First-principles data

1. IOs2Y2 (R-3m, no. 166): r2SCAN+rVV10 E_form -0.61 eV atom⁻¹
2. AcNaO2 (R-3m, no. 166): DFT-r2SCAN E_form -2.73 eV atom⁻¹
3. Ca3OSi (P6_3/mmc, no. 194): DFT-HSE06 E_form -1.45 eV atom⁻¹
4. NiS (P4/nmm, no. 129): r2SCAN+rVV10 E_form -0.34 eV atom⁻¹ [expt.: NiS (millerite, R3m): formation enthalpy -82 kJ/mol (298.15 K)]
5. Bi2Te3 (P-3m1, no. 164): r2SCAN+rVV10 E_form -0.27 eV atom⁻¹ [expt.: Bi2Te3 (R-3m): formation enthalpy -78.24 kJ/mol (298 K)]
6. CuNbS2 (P6_3mc, no. 186): DFT-HSE06 E_form -1.00 eV atom⁻¹
7. NbS4Zr (P2/m, no. 10): DFT-r2SCAN E_form -1.44 eV atom⁻¹
8. SSeW (P-3m1, no. 164): r2SCAN+rVV10 E_form -0.75 eV atom⁻¹